DFT results

Compound, Symmetry, Case, Method, Remark, Result
gold dioxide, #227, -, DFT-PBE, doubtful, density of states within about 0.4 eV of the Fermi level 0.906 states/eV per atom
Fe6 Si6 Zr1, #65, -, DFT (LDA), -, density of states within about 0.4 eV of the Fermi level 1.196 states/eV per atom; largest spin moment on one atom 1.037 μB
Nb3 O9 Pb2 Sn1, #164, "biaxially strained by +1.6% in the (0001) plane, cell otherwise fixed", DFT-r2SCAN, -, "density of states within about 0.4 eV of the Fermi level 0.369 states/eV per atom; energy relative to the unstrained cell 8.207 meV/atom; mean in-plane stress, positive in tension 5.993 GPa"
skutterudite LaRu4P12, -, "biaxially strained by -1.5% in the (001) plane, cell otherwise fixed", DFT-PBE, -, "density of states within about 0.4 eV of the Fermi level 0.172 states/eV per atom; energy relative to the unstrained cell 9.049 meV/atom; mean in-plane stress, positive in tension -6.362 GPa"
Al3 C5 Zr3, #194, +3% strain applied along the [0001] axis, DFT-PBEsol, -, "density of states within about 0.4 eV of the Fermi level 0.096 states/eV per atom; energy relative to the unstrained cell 10.76 meV/atom; uniaxial stress, positive in tension 9.399 GPa"
C2 Nb1 Si1, #6, -, DFT-PBE, -, density of states within about 0.4 eV of the Fermi level 0.395 states/eV per atom
Cs2 O8 Ta2 Y1, #123, -, DFT-r2SCAN, doubtful, density of states within about 0.4 eV of the Fermi level 0.380 states/eV per atom
PdAu, Fd-3m, -, DFT-PBE, -, density of states within about 0.4 eV of the Fermi level 0.652 states/eV per atom
thorium dodecaboride, #225, "(111) biaxial strain, ε = +2.4%", DFT-PBEsol, -, "density of states within about 0.4 eV of the Fermi level 0.134 states/eV per atom; energy relative to the unstrained cell 17.43 meV/atom; mean in-plane stress, positive in tension 13.47 GPa"
HfTaMoC3, C2/c, -, DFT-PBE, -, density of states within about 0.4 eV of the Fermi level 0.401 states/eV per atom
Mo1 N2 Nb1, #164, lattice fixed to that of VMoN2, DFT-r2SCAN, -, density of states within about 0.4 eV of the Fermi level 0.359 states/eV per atom
Ge1 Si4 Sn2, #160, "(0001) biaxial strain, ε = +0.5%", DFT-PBE, -, "density of states within about 0.4 eV of the Fermi level 0.138 states/eV per atom; energy relative to the unstrained cell 0.452 meV/atom; mean in-plane stress, positive in tension 0.678 GPa"